Relaxed structures from a DFT study of the reaction Ti(CH3)Cl3* → Ti(CH2)Cl3* + H* on Al-terminated γ-TiAl(110) precovered with 8.8 CH3 per nm²

They can include metastable forms and reference structures, such as a clean host or a free molecule. Learned potentials proposed many of the starting structures, and made any amorphous part.

A slab (Al48C12H36Ti36), relaxed in rev-vdW-DF2 with the first 48 atoms held:
132
Lattice="12.1905 0 0 -4.0635 11.2331 0 0 0 25" pbc="T T F"
Al 0 1.404 6
Al 4.064 1.404 6
Al 8.127 1.404 6
Al 0 4.212 6
Al 4.064 4.212 6
Al 8.127 4.212 6
Al 0 7.021 6
Al 4.064 7.021 6
Al 8.127 7.021 6
Al 0 9.829 6
Al 4.064 9.829 6
Al 8.127 9.829 6
Ti 2.032 0 7.404
Ti 6.095 0 7.404
Ti 10.159 0 7.404
Ti 2.032 2.808 7.404
Ti 6.095 2.808 7.404
Ti 10.159 2.808 7.404
Ti -2.032 5.617 7.404
Ti 2.032 5.617 7.404
Ti 6.095 5.617 7.404
Ti -2.032 8.425 7.404
Ti 2.032 8.425 7.404
Ti 6.095 8.425 7.404
Al 0 1.404 8.808
Al 4.064 1.404 8.808
Al 8.127 1.404 8.808
Al 0 4.212 8.808
Al 4.064 4.212 8.808
Al 8.127 4.212 8.808
Al 0 7.021 8.808
Al 4.064 7.021 8.808
Al 8.127 7.021 8.808
Al 0 9.829 8.808
Al 4.064 9.829 8.808
Al 8.127 9.829 8.808
Ti 2.032 0 10.212
Ti 6.095 0 10.212
Ti 10.159 0 10.212
Ti 2.032 2.808 10.212
Ti 6.095 2.808 10.212
Ti 10.159 2.808 10.212
Ti -2.032 5.617 10.212
Ti 2.032 5.617 10.212
Ti 6.095 5.617 10.212
Ti -2.032 8.425 10.212
Ti 2.032 8.425 10.212
Ti 6.095 8.425 10.212
Al 0.014 1.407 11.649
Al 4.069 1.418 11.586
Al 8.121 1.38 11.605
Al -0.014 4.209 11.648
Al 4.07 4.237 11.605
Al 8.122 4.198 11.586
Al -0.019 6.996 11.641
Al 8.133 7.023 11.608
Al -0.006 9.827 11.608
Al 8.146 9.853 11.641
Al 4.061 7.044 11.725
Al 4.066 9.806 11.725
Ti 10.212 0.029 13.03
Ti 2.031 2.776 12.958
Ti 6.095 2.808 13.049
Ti 10.16 2.84 12.959
Ti 1.979 5.588 13.029
Ti 10.086 5.624 12.989
Ti -2.032 8.425 13.038
Ti -1.959 11.225 12.989
Ti 6.176 5.632 13.074
Ti 6.223 8.396 13.056
Ti 1.904 8.454 13.055
Ti 1.951 11.217 13.073
Al 8.142 1.4 14.243
Al 4.048 4.216 14.243
Al 4.128 1.468 14.306
Al 8.063 4.149 14.306
Al -0.036 7.004 14.599
Al 8.164 9.845 14.601
Al 8.274 7.004 14.732
H 5.253 7.856 14.722
H 2.874 8.993 14.722
Al -0.145 9.845 14.732
H 1.325 2.159 14.774
H 10.867 3.457 14.775
C 6.061 7.044 14.847
C 2.066 9.806 14.847
H 1.554 0.335 14.856
C 2.121 1.336 14.859
C 10.071 4.28 14.858
H -1.555 5.282 14.856
H 5.496 6.031 14.886
H 2.632 10.818 14.885
Al 2.832 6.711 15.145
Al 5.297 10.138 15.147
Al 10.799 1.241 15.206
Al 1.388 4.376 15.203
H 2.37 1.395 15.934
H 9.82 4.221 15.933
H 6.278 7.146 15.922
H 1.85 9.704 15.922
C -0.283 6.926 16.617
C 8.407 9.925 16.619
C 8.391 6.503 16.694
C -0.265 10.344 16.694
H 7.751 5.622 16.895
H -1.084 7.624 16.899
H -2.983 9.226 16.903
H 0.371 11.227 16.896
H -0.578 5.927 16.977
H 9.407 6.254 17.024
H -1.282 10.589 17.023
H -3.486 10.923 16.978
C 10.725 1.82 17.108
C 1.458 3.796 17.105
C 3.284 6.944 17.059
C 4.842 9.906 17.061
H 0.619 7.215 17.177
H 7.505 9.637 17.18
H 1.093 2.773 17.27
H 11.09 2.843 17.275
H 4.359 6.818 17.26
H 3.767 10.032 17.26
H 9.664 1.799 17.413
H 2.519 3.816 17.411
H 8.03 7.311 17.351
H 0.098 9.537 17.351
H 2.975 7.914 17.472
H 5.151 8.936 17.475
H 2.755 6.161 17.622
H 5.37 10.689 17.625
H 11.273 1.154 17.791
H 0.91 4.461 17.788
